First-principles data

crystal  system  method  remark  uncorrected vacancy formation energy referenced to O<sub>2</sub> at 0 K [eV]
a shorted capacitor of polar (Pca21) Hf0.5Zr0.5O2 (111) between Ir(111) electrodes  6 cation planes thick, ordered alloy, fcc Ir strained to fit the film, abrupt single-domain model, polarization counted from cubic fluorite, polarized from bottom to top, with one O vacancy just under cation plane 3 from the bottom (by its place in the cubic fluorite), on a site that is fourfold in the bulk, one per 45 Å², neutral cell  RPBE on r2SCAN+rVV10 geometries  not checked against measurements; includes a local reversal of the film's polarization; includes a change in the film far from the defect  4.42
a shorted capacitor of polar (Pca21) ZrO2 (111) between Ru(0001) electrodes  6 cation planes thick, hcp Ru strained to fit the film, abrupt single-domain model, polarization counted from cubic fluorite, polarized from bottom to top, with one O vacancy just under cation plane 6 from the bottom (by its place in the cubic fluorite), on a site that is fourfold in the bulk, one per 46 Å², neutral cell  PBEsol with a finer k-mesh on r2SCAN+rVV10 geometries  not checked against measurements; includes a slide or shear of the stack; includes the electrode's rearranging  5.11